Simulation summary

## Pd13Ge2 (P-1)
DFT (r2SCAN) results
⟨V_Bader⟩(Pd): 15.4 Å³
⟨V_Bader⟩(Ge): 12.0 Å³

## Zr2AuGa3 (Fmmm)
DFT (r2SCAN) results
⟨V_Bader⟩(Zr): 15.3 Å³
⟨V_Bader⟩(Au): 23.3 Å³
⟨V_Bader⟩(Ga): 17.8 Å³

## orthorhombic carnegieite NaAlSiO4
DFT (r2SCAN) results
⟨V_Bader⟩(Na): 9.0 Å³
⟨V_Bader⟩(Al): 3.5 Å³
⟨V_Bader⟩(Si): 2.7 Å³
⟨V_Bader⟩(O): 19.0 Å³

## FrAuPo (Pmma)
r²SCAN+rVV10 results
⟨V_Bader⟩(Fr): 44.3 Å³
⟨V_Bader⟩(Au): 31.4 Å³
⟨V_Bader⟩(Po): 49.4 Å³

## Y3Mg3PdCuZn (P-6)
DFT (r2SCAN) results
⟨V_Bader⟩(Y): 18.1 Å³
⟨V_Bader⟩(Mg): 9.1 Å³
⟨V_Bader⟩(Pd): 38.5 Å³
⟨V_Bader⟩(Cu): 40.0 Å³
⟨V_Bader⟩(Zn): 36.9 Å³

## CaYRhGe2 (C2/m)
DFT (r2SCAN) results
⟨V_Bader⟩(Ca): 14.6 Å³
⟨V_Bader⟩(Y): 16.1 Å³
⟨V_Bader⟩(Rh): 22.6 Å³
⟨V_Bader⟩(Ge): 26.0 Å³

## C19H11N3 (P-1)
r²SCAN+rVV10 results
⟨V_Bader⟩(C): 10.5 Å³
⟨V_Bader⟩(H): 6.1 Å³
⟨V_Bader⟩(N): 22.1 Å³

## Rh4SiP (R-3m)
DFT (r2SCAN) results
⟨V_Bader⟩(Rh): 16.1 Å³
⟨V_Bader⟩(Si): 9.0 Å³
⟨V_Bader⟩(P): 11.5 Å³

## CsInSn2F8 (P-1)
DFT (r2SCAN) results
⟨V_Bader⟩(Cs): 36.1 Å³
⟨V_Bader⟩(In): 11.4 Å³
⟨V_Bader⟩(Sn): 23.8 Å³
⟨V_Bader⟩(F): 16.1 Å³

## Tl2Np2HfS6 (C2/m)
r²SCAN+rVV10 results
⟨V_Bader⟩(Tl): 31.3 Å³
⟨V_Bader⟩(Np): 20.7 Å³
⟨V_Bader⟩(Hf): 12.6 Å³
⟨V_Bader⟩(S): 29.7 Å³

## In3(PO4)2 (I-43d)
DFT (r2SCAN) results
⟨V_Bader⟩(In): 16.3 Å³
⟨V_Bader⟩(P): 2.8 Å³
⟨V_Bader⟩(O): 15.0 Å³

## C16H28O2S2Si4 (P-1)
r²SCAN+rVV10 results
⟨V_Bader⟩(H): 7.2 Å³
⟨V_Bader⟩(Si): 4.0 Å³
⟨V_Bader⟩(C): 13.7 Å³
⟨V_Bader⟩(O): 17.3 Å³
⟨V_Bader⟩(S): 24.8 Å³

## YVPd6 (P4/mmm)
DFT (r2SCAN) results
⟨V_Bader⟩(Y): 13.0 Å³
⟨V_Bader⟩(V): 10.3 Å³
⟨V_Bader⟩(Pd): 17.2 Å³

## nickel(III) sulfide (R-3c)
DFT (r2SCAN) results
⟨V_Bader⟩(Ni): 9.5 Å³
⟨V_Bader⟩(S): 18.4 Å³

## YRh2Zn2 (P4/mbm)
DFT (r2SCAN) results
⟨V_Bader⟩(Y): 14.4 Å³
⟨V_Bader⟩(Rh): 20.2 Å³
⟨V_Bader⟩(Zn): 12.5 Å³

## Ba5AlIr2O11 (Pnma)
DFT (r2SCAN) results
⟨V_Bader⟩(Ba): 23.4 Å³
⟨V_Bader⟩(Al): 3.4 Å³
⟨V_Bader⟩(Ir): 11.3 Å³
⟨V_Bader⟩(O): 14.3 Å³

## SrGa2Al3 (C2/m)
DFT (r2SCAN) results
⟨V_Bader⟩(Sr): 20.1 Å³
⟨V_Bader⟩(Ga): 29.0 Å³
⟨V_Bader⟩(Al): 15.5 Å³

## α-Fe2O(PO4)
r²SCAN+U results
⟨V_Bader⟩(Fe): 8.9 Å³
⟨V_Bader⟩(P): 2.7 Å³
⟨V_Bader⟩(O): 13.8 Å³

## La2Ni3ZnGa4 (P-4m2)
DFT (r2SCAN) results
⟨V_Bader⟩(La): 21.4 Å³
⟨V_Bader⟩(Ni): 16.7 Å³
⟨V_Bader⟩(Zn): 16.2 Å³
⟨V_Bader⟩(Ga): 17.4 Å³

## Na4NiMn3S8 (R-3m)
DFT (r2SCAN) results
⟨V_Bader⟩(Na): 9.0 Å³
⟨V_Bader⟩(Ni): 10.6 Å³
⟨V_Bader⟩(Mn): 9.8 Å³
⟨V_Bader⟩(S): 26.4 Å³

## Mn5Ir (C2/m)
DFT (r2SCAN) results
⟨V_Bader⟩(Mn): 12.7 Å³
⟨V_Bader⟩(Ir): 21.4 Å³

## Mg2Hf2Rh3 (R-3m)
DFT (r2SCAN) results
⟨V_Bader⟩(Mg): 7.0 Å³
⟨V_Bader⟩(Hf): 14.5 Å³
⟨V_Bader⟩(Rh): 27.9 Å³

## Sr4Mg3Zn2 (C2/m)
DFT (r2SCAN) results
⟨V_Bader⟩(Sr): 28.0 Å³
⟨V_Bader⟩(Mg): 31.8 Å³
⟨V_Bader⟩(Zn): 46.6 Å³

## YRhSb2 (P4/nmm)
DFT (r2SCAN) results
⟨V_Bader⟩(Y): 16.0 Å³
⟨V_Bader⟩(Rh): 19.6 Å³
⟨V_Bader⟩(Sb): 28.2 Å³

## Y4ZnSn3 (Pmm2)
DFT (r2SCAN) results
⟨V_Bader⟩(Y): 18.4 Å³
⟨V_Bader⟩(Zn): 29.5 Å³
⟨V_Bader⟩(Sn): 37.1 Å³

## PdAu2Sn2Sb2 (C2/m)
DFT (r2SCAN) results
⟨V_Bader⟩(Pd): 19.2 Å³
⟨V_Bader⟩(Au): 24.2 Å³
⟨V_Bader⟩(Sn): 22.1 Å³
⟨V_Bader⟩(Sb): 25.6 Å³

## TiRh5Ga4 (P4/mmm)
DFT (r2SCAN) results
⟨V_Bader⟩(Ti): 9.7 Å³
⟨V_Bader⟩(Rh): 17.0 Å³
⟨V_Bader⟩(Ga): 10.8 Å³

## SrAg2In2 (Pnma)
DFT (r2SCAN) results
⟨V_Bader⟩(Sr): 20.9 Å³
⟨V_Bader⟩(Ag): 26.3 Å³
⟨V_Bader⟩(In): 26.3 Å³

## Y2RuIn3 (P63/mmc)
DFT (r2SCAN) results
⟨V_Bader⟩(Y): 17.6 Å³
⟨V_Bader⟩(Ru): 25.8 Å³
⟨V_Bader⟩(In): 24.6 Å³

## Ta5W (P4/mmm)
DFT (r2SCAN) results
⟨V_Bader⟩(Ta): 17.3 Å³
⟨V_Bader⟩(W): 19.5 Å³

## ScW2Tc3 (P4/mmm)
DFT (r2SCAN) results
⟨V_Bader⟩(Sc): 10.1 Å³
⟨V_Bader⟩(W): 14.9 Å³
⟨V_Bader⟩(Tc): 18.1 Å³

## TaNbMo3 (C2/m)
DFT (r2SCAN) results
⟨V_Bader⟩(Ta): 15.9 Å³
⟨V_Bader⟩(Nb): 15.0 Å³
⟨V_Bader⟩(Mo): 17.1 Å³